β-Si₃N₄(0001) with OH and NH coverages of 6.0 and 6.0 nm⁻², band of the bend of OH bonded to Si (3 modes per cell) at the reacting site after the step O-H* + Hf(NMe2)4 → O-Hf(NMe2)3* + HNMe2, 1.5 nm² cell
functional: r2SCAN+rVV10
remark: such values missed their lab check in r2SCAN+rVV10; the product may have lower forms
lower end of the band's harmonic frequency range: 1014 cm-1
maximum harmonic wavenumber among the band's modes: 1050 cm-1
vibrational wavenumber (harmonic, probing field normal to the surface): 1044 cm-1
harmonic IR band position for light polarized parallel to the surface: 1025 cm-1

half-monolayer (2×1) phase of O in triply coordinated sites on Mo(110), C atom (in C8H21N2Si; bonded to 3 H and C; one of 4 alike) of reacted SiH2(NEt2)2 (split into C8H21N2Si (on O) and H (on Mo)), coverage 0.55 per nm²
functional: r2SCAN on r2SCAN+rVV10 geometries
remark: other products may be lower; the hole is probably overscreened in this small cell
Bader atomic charge q(C) in the core-hole final state, hole charge counted: -1.09 e
number of electrons gained by the adsorbate on core-hole formation from Bader analysis, which overestimates the charge transfer: 0.21

Al6Re in Cmcm, off-center Cl on Al's site, the 8e Al site
functional: r2SCAN
Ω_rel (supercell size: 224 sites): 10.4 Å³
nearest defect atom–Al distance: 2.26 Å
distance of the Cl defect atom from the centre of its site: 0.95 Å

amorphous gallium-zinc oxide (5:1 Ga:Zn), O atom (bonded to 3 Ga; 3.33 Å from the defect) at interstitial H (charge -1; as H on metal; nearest metals Zn at 1.6 Å, Ga at 1.7 Å, Ga at 3.0 Å, Ga at 3.1 Å and Ga at 3.6 Å)
functional: LAK on r2SCAN geometries
remark: such values missed their lab check; a learned potential made the glass; usually not the lowest form at this charge
¹⁷O quadrupolar coupling constant C_Q: 5.91 MHz

decomposition of Si₂H₆* into SiH₃SiH₂* and H* over Ni/Si-terminated NiSi(010) (lattice constants ordered b < a < c)
functional: harmonic transition-state theory on r2SCAN+rVV10//rev-vdW-DF2
remark: the same calculation in rev-vdW-DF2 missed its lab check on barriers; further bonds break past the saddle
log10 of the site-normalized backward rate constant in s⁻¹ at unit coverages, 300 °C: 3.4
reactive sticking coefficient at 300 °C (log10): 0.0

rutile SnO₂, Ca atom occupying a Sn lattice site (Ca_Sn), charge -1, spin 1/2, about Cs symmetry, nucleus: O with 3 Sn at 2.07 to 2.10 Å, 2.84 Å from the atom with the most spin, mean of 2 alike
functional: r2SCAN on HSE06 geometries
¹⁷O CQ: 5.79 MHz
spin density integrated over the atom's Voronoi cell: 0.034 electrons

amorphous indium-gallium oxide (3:1 In:Ga), In atom (bonded to 5 O; 3.26 Å from the defect) at an O vacancy (charge 0; the missing O was bonded to 4 In; nearest metals In at 1.7 Å, In at 2.2 Å, In at 2.4 Å, In at 2.8 Å and In at 3.3 Å)
functional: HSE06 on r2SCAN geometries
remark: such values missed their lab check, which had only other elements; a learned potential made the glass; it may ionize in a larger cell
¹¹⁵In NMR quadrupolar coupling parameter C_Q: 172 MHz

beta-Ga2O3 in C2/m, S on O's site next to S on O's site, charge +1, spin 1/2, on the O site with 3 Ga at a mean 1.91 Å and the O site with 3 Ga at a mean 1.91 Å, about Ci symmetry, nucleus: Ga with 5 O at 1.91 to 2.12 Å and 1 S at 2.31 Å, 2.31 Å from the atom with the most spin, mean of 2 alike
functional: HSE06
remark: this charge is never the stable one; the isotropic part lacks core polarization
Fermi contact term for ⁶⁹Ga: -32.7 MHz
⁶⁹Ga anisotropic hyperfine parameter b (A∥ = a + 2b): 0.94 MHz

WSe₂ in P6₃/mmc, 2H polytype, in shear on (0001) along [1-100], other stresses relaxed
functional: optB88-vdW
remark: not checked against measurements
engineering shear strain at peak shear stress: 4.4 %

amorphous indium-gallium oxide (1:5 In:Ga), Ga atom (bonded to 4 O; 2.66 Å from the defect) at an O vacancy holding two H (charge +2; as one H on metal and a hydroxyl; the missing O was bonded to 1 In and 2 Ga; nearest metals Ga at 1.8 Å, Ga at 1.9 Å, In at 2.3 Å, Ga at 3.1 Å and Ga at 3.3 Å)
functional: LAK on r2SCAN geometries
remark: such values missed their lab check; a learned potential made the glass; the sign means little, as η is near 1
C_Q (e²qQ/h) of ⁷¹Ga: 12.3 MHz

the aqueous cleavage of the Si-N bond of Si(NH2)2-NH in the ring Si(NH2)2NH(SiH2NH)3 (a cluster model of silicon nitride) by acid hydrolysis with H3O⁺, 3 further explicit waters, etchant at 1 mol/L, associative path
functional: ωB97M-V/SMD//B3LYP-D4
remark: this method missed its lab check; probably overstates the barrier, as another protonated group would leave first; ωB97M-V's Si-N barriers are far below those from measured etch rates
largest free energy barrier at 25 °C measured from the reactants or any preceding on- or off-pathway minimum: 69.4 kJ/mol
log10 k (Eyring, per bond, k in s⁻¹, 25 °C, 1 M etchant): 0.6

an adlayer of atomic C on Ir(100), 1.19 nm² cell
functional: RPBE//rev-vdW-DF2
ΔEf per adsorbate at 0.8 nm^-2 vs. CH₄(g) and H₂(g), mean: 1.21 eV
ΔEf per adsorbate at 3.4 nm^-2 vs. CH₄(g) and H₂(g), mean: 1.22 eV
ΔEf per adsorbate at 5.0 nm^-2 vs. CH₄(g) and H₂(g), mean: 1.30 eV
ΔEf per adsorbate at 6.7 nm^-2 vs. CH₄(g) and H₂(g), mean: 1.34 eV

amorphous Sc2O3, one Ne atom, at one cell's lowest site, centred 2.06 Å from the nearest atom of the undisturbed glass, closest contact Ne to O 2.33 Å
functional: r2SCAN+rVV10
remark: not checked against measurements; a learned potential made the glass
solution energy E_sol (gas-phase reference, negative = bound): 1.05 eV
solution-energy zero-point correction ΔE_ZPE: 0.04 eV

an O vacancy with added 2 H near the interface of orthorhombic Hf0.5Zr0.5O2(100) on amorphous SiO2, 5.9 Å into the orthorhombic Hf0.5Zr0.5O2 from interface 1
functional: TASK
remark: one site in one model; shallow levels aren't counted; the passivant doesn't stay bonded at the defect
stable charge state with the Fermi level at the VBM of orthorhombic Hf₀.₅Zr₀.₅O₂: 4 e
most stable charge state for EF at the conduction band minimum of orthorhombic Hf₀.₅Zr₀.₅O₂: -4 e

gaseous GaCl(NH2), name: amidochlorogallium
functional: binary-encounter-Bethe (BEB) theory on G0W0 levels//ωB97X-D3(BJ)
remark: not checked against measurements
electron energy at the ionization cross section maximum: 72 eV

Ga₇AlAs₈ in F-43m, Pt atom occupying an Al lattice site (Pt_Al), an ordered alloy, in the growth that favours it most, with chemical potentials relative to the elements of -1.24 eV for Pt and -0.98 eV for Al
functional: r2SCAN with HSE06 band edges
remark: not checked against measurements
formation energy in the 0 charge state with the Fermi level at the valence band maximum: 2.54 eV
formation energy in the -1 charge state with the Fermi level at the valence band maximum: 3.33 eV
formation energy in the -2 charge state with the Fermi level at the valence band maximum: 4.63 eV
formation energy with the Fermi level at midgap: 2.54 eV